Calculated properties

hexagonal lithium peroxide in P6_3/mmc was studied in PBE+D3(BJ), where its harmonic average of the effective mass of holes over crystal directions equals 2.658 m_0.

Ca6AsNSb2 in Fm-3m was studied in r2SCAN, where its harmonic average of the effective mass of holes over crystal directions equals 0.206 m_0.

Within PBEsol, ZrSiC2 in R3m is found to have a harmonic average of the effective mass of holes over crystal directions of 0.757 m_0.

MgZnSnO4 in Imma was studied in PBE (remark: doubtful), where its harmonic average of the effective mass of holes over crystal directions equals 2.279 m_0.

Within PBEsol, ordered Ba0.5Sr0.5Zr0.5Ti0.5O3 in F-43m is found to have a harmonic average of the effective mass of holes over crystal directions of 1.223 m_0.

Within LDA, ordered Ba0.5Sr0.25Ca0.25SnO3 in I4/mmm (remark: doubtful) is found to have a harmonic average of the effective mass of holes over crystal directions of 1.004 m_0.

Within PBE+D3(BJ), Ruddlesden-Popper rubidium tetrachlorocadmate is found to have a harmonic average of the effective mass of holes over crystal directions of 0.773 m_0.

SnGePI in Pmn2_1 was studied in LDA, where its harmonic average of the effective mass of holes over crystal directions equals 0.704 m_0.